Simulation summary

When Mg3NiSb in P-3m1 is calculated with r2SCAN+rVV10, the density is 3.99 g/cm³, the energy above competing phases is 116 meV/atom, the cohesive energy is 2.82 eV/atom and the states at Fermi level is 0.37 per eV per atom.

We ran r²SCAN on In2C in I4/mmm and found that its density is 5.50 g/cm³, its energy above competing phases is 682 meV/atom, its cohesive energy is 3.45 eV/atom and its states at Fermi level is 0.28 per eV per atom.

We ran r2SCAN+rVV10 on BiMgVO5 in P2_1/c and found that its density is 5.52 g/cm³, its energy above competing phases is -11 meV/atom and its cohesive energy is 5.34 eV/atom. As measured, it has a density of 5.455 g/cm³ (powder, calculated from X-ray cell, X-ray diffraction).

When NaCdOF in P4/mmm is calculated with r²SCAN, the density is 5.54 g/cm³ and the cohesive energy is 3.49 eV/atom.

We ran r²SCAN on LaRhB in C2/m and found that its density is 7.88 g/cm³, its energy above competing phases is 530 meV/atom, its cohesive energy is 5.41 eV/atom and its states at Fermi level is 0.44 per eV per atom.

We ran r2SCAN+U on CsNiO2 in Cmce and found that its density is 4.92 g/cm³ and its energy above competing phases is 52 meV/atom.

We ran r²SCAN on PtAlNbO6 in Pna2_1 and found that its density is 6.61 g/cm³, its energy above competing phases is 117 meV/atom and its cohesive energy is 5.79 eV/atom.

We ran r2SCAN+U+rVV10 on spinel Cu2GeO4 in I41/amd and found that its density is 5.98 g/cm³ and its energy above competing phases is 23 meV/atom.

We ran r²SCAN on Zr4V3CrAs4 in P2_1/m and found that its density is 7.18 g/cm³, its energy above competing phases is 33 meV/atom, its cohesive energy is 5.24 eV/atom and its states at Fermi level is 0.34 per eV per atom.

We ran r²SCAN on Mn13Pd7Ga in C2 and found that its density is 8.22 g/cm³, its energy above competing phases is 19 meV/atom, its cohesive energy is 3.88 eV/atom and its states at Fermi level is 0.53 per eV per atom.

When Hg6TiV2S6 in R-3 is calculated with r²SCAN, the density is 7.71 g/cm³, the energy above competing phases is 49 meV/atom, the cohesive energy is 3.01 eV/atom and the states at Fermi level is 0.41 per eV per atom.

We ran r2SCAN+rVV10 on CaSnN2 in I-42d and found that its density is 5.00 g/cm³ and its cohesive energy is 4.44 eV/atom.